Calculated properties

Crystal  Space group  System  Method  Remark  Result  experimental value
AgCoAl  I4mm  -  DFT-PBEsol  -  formation enthalpy -0.10 eV/atom  -
InGaAlAs3(010) surface  Imm2  film 6.2 angstroms in thickness  HSE06@PBE  -  ionisation energy 5.38 eV  -
GaAlNP  P3m1  (11-20) surface, 5.2 Å film  DFT-PBE  -  calculated direct gap E_g,dir 1.604 eV  -
lithium metagermanate(100) surface  Cmc21  film 4.8 angstroms in thickness  PBE+D3  doubtful: it includes the strain energy of another functional's geometry  γ_surf 0.85 J m⁻²  -
TaSnSe4  P2/m  -  DFT-PBE  doubtful: it includes the strain energy of another functional's geometry  formation enthalpy -0.53 eV/atom  -
C14 ScMn2(10-10) surface  P63/mmc  film 4.2 angstroms in thickness  DFT-r2SCAN  doubtful: it includes the strain energy of another functional's geometry  γ_surf 2.09 J m⁻²  -
niobium monophosphide(110) surface  I41md  film 10.6 angstroms in thickness  WC  -  vacuum work function 3.93 eV  -
diplatinum silicide(100) surface  I4/mmm  film 4.0 angstroms in thickness  DFT-PBE  -  γ_surf 1.47 J m⁻²  -
Ge4InBiSb2Te10  Pm  -  AM05  doubtful: it includes the strain energy of another functional's geometry  mixing enthalpy with respect to Cm Ge2BiSbTe5 and Cm Ge2InSbTe5 2.198 meV/atom  -
lanthanum aluminum oxide  Imma  -  DFT-PBEsol  -  calculated bandgap energy 3.73 eV  LaAlO3 (perovskite, R-3c): band gap = 5.6 eV
BiSbSe3  C2/m  two-dimensional (2D) nanosheet, 1L  DFT-HSE06  -  calculated direct gap E_g,dir 1.653 eV  -
Ag  Fm-3m  (111) surface, 9.6 Å film  SCC-DFTB (tight binding)  -  γ_surf 1.09 J m⁻²  Ag (Fm-3m): mean surface energy = 1.14 J/m² (crystal-vapour)
Si3GeSn2  I-4m2  -  DFT-PBE  -  calculated bandgap energy 0.26 eV  -
ordered Hg0.5Zn0.5Se  P63mc  -  PET-MAD-S 1.6 (machine-learned potential)  without LO-TO splitting  highest-frequency Γ mode without LO–TO splitting 224 cm⁻¹  -
YCoNi4  Cmmm  -  MACE-MPA-0 (machine-learned potential)  -  formation enthalpy -0.26 eV/atom  -
BiSbTe3  P21/m  sheet, 1 layer  HSE06@PBE  -  calculated direct gap E_g,dir 1.428 eV  -